First-principles data

| Crystal | Space group | System | Functional | Remark | Result |
|---|---|---|---|---|---|
| the reaction Ru(PhEt)(chd)* → Ru(cyclo[C(CHCH3)CHCHCHCHCH])(chd)* + H* on Ru(0001) precovered with 0.6 PhEt per nm² | - | 1.59 nm² cell, PhEt: ethylbenzene, chd: 1,3-cyclohexadiene | harmonic transition-state theory on RPBE//rev-vdW-DF2 | any barrier to entering the layer is left out; may be too fast, as any rise to the separated fragments isn't counted | log₁₀ of the reaction probability per gas-surface collision at 300 °C, without blocking by the layer -14.9 |
| the gas-phase reaction ZnCl(NMe2) → ZnCl + NMe2 | - | - | a collision-limit estimate on PBE0-D3(BJ) | not checked against measurements | maximum possible log10 k∞ at 200 °C, k∞ in s⁻¹ -10.2; maximum possible log10 k∞ at 300 °C, k∞ in s⁻¹ -5.2; maximum possible log10 k∞ at 400 °C, k∞ in s⁻¹ -1.7 |
| the gas-phase dissociative electron attachment e⁻ + BHMeCl → BMeCl⁻ + H | - | - | CCSD(T)//ωB97X-D3(BJ) | not checked against measurements | reaction threshold energy from thermochemistry at 0 K 3.73 eV |
| CH$_{2}$CH(CH$_{2}$)O* on Ir(111) | - | - | rev-vdW-DF2 | - | shortest adsorbate-to-substrate C–Ir bond distance 2.11 Å; shortest adsorbate-to-substrate O–Ir bond distance 1.96 Å; longest C-H bond length in the adsorbate 1.11 Å; longest C-C bond length in the adsorbate 1.53 Å; intra-adsorbate C–O bond length 1.42 Å |
| Σ = 13 (510)[001] symmetrical tilt boundary in CsCl-type NiAl | - | - | DFT (PBEsol) | not checked against measurements | γ$_{GB}$ 1.093 J m⁻² |
| reaction Al(CH3O)* → Al* + CH3O* on Al-terminated Al3Ta(110) | - | - | RPBE//rev-vdW-DF2 | no saddle, as the path falls straight to the products | activation energy along the proposed path, from the adsorbed reactant 0.32 eV |
| gaseous GaMe2(NiPr2) | - | name: (diisopropylamido)dimethylgallium | PBE0-D3(BJ)//ωB97X-D3(BJ) | not checked against measurements | adiabatic IP 6.83 eV |
| amorphous InGaZnO4 | - | O atom (bonded to 2 Ga and 1 Zn; 3.29 Å from the defect) at an O vacancy (charge 0; the missing O was bonded to 2 Ga and 1 Zn; nearest metals Ga at 2.3 Å, Zn at 2.7 Å, Ga at 3.1 Å, Ga at 3.2 Å and Zn at 3.5 Å) | HSE06 on r2SCAN geometries | such values missed their lab check; a learned potential made the glass; includes a lasting rearrangement of the glass | ¹⁷O quadrupole coupling C_Q (eQV_zz/h) 6.06 MHz |
| layered hexagonal (held flat) ZnO | - | clamped to the wurtzite phase's (0001) plane at +1% biaxial strain | DFT (r2SCAN) | not checked against measurements | film energy relative to the wurtzite-type film 199.0 meV per formula unit |
| amorphous indium gallium zinc oxide with an atomic ratio of In:Ga:Zn = 1:1:4 | - | Zn atom (neighbours O at 1.84, 1.88 and 1.90 Å; nearest metal Zn at 2.79 Å; 2.88 Å from the defect) at interstitial H (charge +1; as a hydroxyl; nearest metals Zn at 2.3 Å, Ga at 2.5 Å, Zn at 2.5 Å, In at 2.6 Å and Zn at 2.9 Å) | HSE06 ΔSCF on r2SCAN geometries | not checked against measurements; a learned potential made the glass; includes a lasting rearrangement of the glass; without the cell's charged background, about 0.2 eV higher per unit of positive charge | ΔE$_{B}$(Zn 2p) with respect to the pristine-film Zn average 0.86 eV |
| HfB2 | P6/mmm | Cu on Hf's site | PBEsol on r2SCAN geometries | not checked against measurements; may not be converged with the cell's size | E$_{sol}$(Cu), μ_Cu = E$_{bulk}$(Cu), μ_Hf = E$_{bulk}$(Hf) 4.96 eV |
| amorphous indium gallium zinc oxide with an atomic ratio of In:Ga:Zn = 4:1:1 | - | O atom (bonded to 2 In and 1 Ga; to 2 In, 1 Ga and 1 Zn without the defect; 2.67 Å from the defect) at an O vacancy holding two H (charge 0; as two H on metals; the missing O was bonded to 2 In, 1 Ga and 1 Zn; nearest metals Ga at 2.0 Å, In at 2.4 Å, Zn at 2.4 Å, In at 2.5 Å and In at 3.2 Å) | DFT (r2SCAN) | not checked against measurements; a learned potential made the glass; with the core hole its sign may differ | initial-state contribution to the O 1s binding energy shift from the average over O atoms in the defect-free film -0.12 eV; O 1s binding energy shift without final-state effects, relative to the same atom in the absence of the defect -0.39 eV |
| TiCl$_{4}$ adsorbate on a fluorinated m-HfO$_{2}$($\bar{1}$11) slab, 18.3 F atoms/nm² | - | non-dissociative adsorption, θ = 0.76 nm⁻² | r2SCAN+rVV10 | partly dissociated, with a bond stretched by over 18%; the surface is metastable, as it has a lower form; a bond of the surface opens | shortest Cl(adsorbate)-Hf(surface) bond length 2.46 Å; shortest Ti(adsorbate)-F(surface) bond length 2.07 Å; largest change in d(Ti–Cl) from the free to the adsorbed molecule 0.558 Å |
| C | Fd$\bar{3}$m, cubic | Ru interstitial defect (Ru$_\text{i}$) | hybrid DFT (HSE06) | a lower state may be missing; not converged with the cell's size; less sure for a partly filled d or f shell; the host's gap may be too narrow; this method missed its lab check | trap level E$_{t}$ − E$_{v}$ (+/2+) 1.06 eV; trap depth E$_{c}$ − E$_{t}$ (+/2+) 4.24 eV; trap level E$_{t}$ − E$_{v}$ (0/+) 2.33 eV; trap depth E$_{c}$ − E$_{t}$ (0/+) 2.97 eV; trap level E$_{t}$ − E$_{v}$ (-/0) 3.62 eV; trap depth E$_{c}$ − E$_{t}$ (-/0) 1.68 eV |
| atomic P on the Si-terminated CoSi2(111) surface | - | 2.0 P atoms/nm², most stable site | r2SCAN+rVV10 on rescaled rev-vdW-DF2 geometries | the same calculation in rev-vdW-DF2 missed its lab check on pure metals; the thin clean slab is slightly more stable with its upper planes slid | phosphorus adsorption energy ΔE$_{ads}$ referenced to PH$_{3}$(g) − 3/2 H$_{2}$(g) (negative values are exothermic) -0.55 eV |
| α-cristobalite SiO$_{2}$(101) terminated by 4.9 non-geminal single silanol groups per nm² | - | reaction O-Hf(OMe)3* + H2O → O-Hf(OH)(OMe)2* + MeOH (co-reactant's ligand exchange; following O-H* + Hf(OMe)4 → O-Hf(OMe)3* + MeOH; the grafted Hf is bonded to one O and one OH of the surface), 1.63 nm² surface cell | r2SCAN+rVV10 | - | QTAIM (Bader) charge of the reacting Hf atom at the transition state 2.71 e; QTAIM (Bader) charge of the reacting H atom at the transition state 0.62 e |
| MoF$_{5}$* → MoF$_{4}$* + F* on Mo(110) | - | - | harmonic transition-state theory on RPBE//rev-vdW-DF2 | it probably has a faster way to split | lg(k$_{fwd}$/s⁻¹) at 200 °C 10.9; lg(k$_{fwd}$/s⁻¹) at 300 °C 11.1; lg(k$_{fwd}$/s⁻¹) at 400 °C 11.3; log10 k$_{b}$ (s⁻¹ per site, unit coverages) at 300 °C 7.1; log10 of the reaction probability per gas-surface collision at 300 °C 0.0 |
| PtPb | P63/mmc | - | PBEsol + Boltzmann transport | the same calculation in r2SCAN missed its lab check | phonon-limited electrical resistivity along a at 673 K 27.4 uOhm cm; electrical resistivity due to phonon scattering at 673 K, current along c 57.7 uOhm cm; average electrical resistivity over crystal directions at 673 K, phonon scattering only 33.2 uOhm cm |
| third transition state for Si–O bond cleavage in SiF$_{3}$-OSi(OH)$_{3}$ (SiO$_{2}$ cluster model) by NH$_{3}$ in water | - | 3 further explicit waters, etchant at 1 mol/L, associative path; at this point: 2 H transfers | B3LYP-D4/C-PCM | - | d(Si–O) for the bond to the leaving group 1.729 Å; imaginary frequency magnitude 482 1/cm |
| gaseous SeEtCl⁺ | - | doublet, cation of: chloro(ethyl)selenium | ωB97X-D3(BJ) | - | distance from central Se to ligand C 1.933 Å; Se–Cl separation 2.067 Å; bond angle ∠(C–Se–Cl) 101 degrees |
| Si-terminated NbSi$_{2}$(10$\bar{1}$2) with one Nb atom 0.7 Å below the surface replaced by Ti | - | - | rev-vdW-DF2 | - | vertical position of Ti above the clean surface's outermost atoms -0.72 Å; off-center displacement of Ti 0.03 Å; nearest-neighbor Ti–Si distance 2.53 Å; Bader charge of the titanium atom 1.12 e; maximum displacement of the host atoms 0.05 Å |
| gas-phase dissociative ionization e⁻ + BH2(SiMe3) → BH(SiMe3)⁺ + H + 2 e⁻ | - | - | r2SCAN-D4//ωB97X-D3(BJ) | not checked against measurements | reaction threshold energy from thermochemistry at 0 K 11.12 eV |
| unsupported 8-cation-layer (011) slab cleaved from ferroelectric o-ZrO$_{2}$ (Pca21) | - | P along c, 2 F⁻ adsorbed on the P+ surface and 2 F substituting for O on the P− surface per 38 Å² | r2SCAN on r2SCAN+rVV10 geometries | not checked against measurements | energy of the parent bulk crystal relative to the bulk monoclinic (P21/c) phase 50.0 meV per cation |
| atomic O adsorbed on fluorinated α-Al2O3(0001), with 5.1 terminal F and 5.1 bridging F per nm² | - | coverage of 0.73 nm⁻² | r2SCAN+rVV10 | a bond of the surface opens | shortest O(adsorbate)-Al(surface) bond length 1.77 Å; shortest bond length between adsorbate O and surface O 1.48 Å |